We ran DFT (r2SCAN) on AuBi2 (Pa-3, #205) and found that its 300 K resistivity of 8-nm-wide square nanowires calculated with the r²SCAN functional is 55.3 micro-ohm cm.